Simulation summary

We ran HSE06 ΔSCF on r²SCAN+rVV10 geometries on an O atom (bonded to H and C, and to Hf of the surface; donating an H bond to O) of intact adsorbed HCOOH on HfO2(001) (monoclinic, clean surface) (0.95 nm⁻² coverage) (remark: not checked against measurements; the surface is metastable, as it has a lower form; at best metastable, as a reacted form is lower; a bond of the surface opens) and found that its ΔE_B(O 1s) referenced to gas-phase HCOOH (O bonded to H and C) is -1.83 eV.
We ran r²SCAN ΔSCF on r²SCAN+rVV10 geometries on a surface O atom (bonded to O and 3 La; 2.7 Å below the adsorbate-free surface's top heavy atom) beside reacted F2 (split into 2 × F (on La)) on hydroxylated hexagonal La2O3(0001) with a surface OH concentration of 10.0 × 10¹⁴ cm⁻² (0.83 nm⁻² coverage) (remark: its lab check passed, but had no case like this; one of several forms of this termination; the surface is metastable, as it has a lower form; the substrate's O line converged slowly; other products may be lower; a little less sure, as it converged slowly) and found that its O 1s CLS relative to the substrate component is 2.92 eV and its final-state term of ΔE_B(O 1s) relative to the substrate peak is 0.45 eV.
When an O atom (bonded to C, and to Ru of the surface; one of 4 alike) of intact adsorbed dicobalt hexacarbonyl tert-butylacetylene on adsorbate-free Ru (0001) facet (0.63 nm⁻² coverage) is calculated with RPBE ΔSCF on r²SCAN+rVV10 geometries (remark: not checked against measurements; partly dissociated, with a bond stretched by over 18%), the ΔE_B(O 1s) + Φ(adsorbate-free surface), relative to gaseous Co2(CO)6(HC≡CtBu), O bonded to C is -3.69 eV.
We ran HSE06 ΔSCF on an O atom (bonded to 2 Ga at 1.84 to 1.93 Å and 1 Hf at 2.14 Å; 3.2 Å from the defect's centre; 0.6 Å into the amorphous InGa3Zn2O8 from the interface) at a Ga vacancy with added H (charge -2; 3.0 Å into the amorphous InGa3Zn2O8 from the interface) in a stack of a-HfO2/a-InGa3Zn2O8 stack (remark: atoms' shifts narrowly missed their lab check; one small model of the interface; includes a wider rearrangement of the stack; an unsure alignment) and found that its O 1s core-level shift relative to the same atom in the defect-free structure is 0.37 eV.
We ran PBEsol ΔSCF on r²SCAN geometries on Ni on Mg's site in MgO (Fm-3m) (charge +2, atom: O with 1 Ni at 1.93 Å and 5 Mg at 2.12 to 2.35 Å, 1.9 Å from the defect) (remark: such values missed their lab check; less sure, as charge may have moved towards the hole) and found that its ΔBE(O 1s) vs. defect-free bulk is 1.07 eV.
When the O atom (of those within 4 Å) whose 1s level changes most at an O vacancy holding one H (charge +1) in amorphous In-Ga oxide (In:Ga = 1:2) is calculated with HSE06 ΔSCF on r²SCAN geometries (remark: not checked against measurements; a learned potential made the glass; without the cell's charged background, about 0.2 eV higher per unit of positive charge; some sites aren't minima in HSE06; some sites include a lasting rearrangement of the glass), the O 1s BE shift vs. the defect-free film's O mean (average of 24 sites) is 0.27 eV, the E_b(O 1s, lowest of 24 sites) − E_b(O 1s, defect-free film mean) is -1.02 eV, the highest O 1s core-level shift among 24 sites, relative to the mean O 1s binding energy of the defect-free film is 1.07 eV, the average O 1s chemical shift for oxygen bonded to 3 Ga (6 sites, relative to the mean oxygen binding energy in the defect-free film) is 0.49 eV, the O 1s core-level binding energy shift relative to the O average in the defect-free film, averaged over the 3 sites bonded to 2 In and 1 Ga is -0.23 eV and the O 1s core-level binding energy shift relative to the O average in the defect-free film, averaged over the 3 sites bonded to 2 In and 2 Ga is 0.26 eV.
We ran HSE06 ΔSCF on r²SCAN geometries on an O atom (neighbours Zn at 1.98 Å (which has 5 O), In at 2.05 Å (5 O), In at 2.14 Å (6 O), In at 2.21 Å (6 O)) in amorphous phase of In-Ga-Zn-O with 1:3:2 cation stoichiometry (non-defective cell, melt-quench realization 6) (remark: not checked against measurements; a learned potential made the glass) and found that its O 1s core-level binding energy shift relative to the O average in the defect-free film is -0.19 eV.
When an O atom (bonded to 2 Si at 1.59 to 1.72 Å with an angle of 133°; 2.3 Å from the defect's centre; 1.2 Å into the amorphous SiO2 from the interface) at interstitial H (charge -1; 0.1 Å into the Si0.75Ge0.25 from the interface) in a stack of SiO2 on the (110) surface of Si0.75Ge0.25 constrained in plane to the silicon lattice is calculated with HSE06 ΔSCF (remark: atoms' shifts narrowly missed their lab check; one small model of the interface), the O 1s core-electron binding energy shift (ΔCEBE), zeroed at the interior average of the amorphous SiO2 film without the defect is -2.34 eV.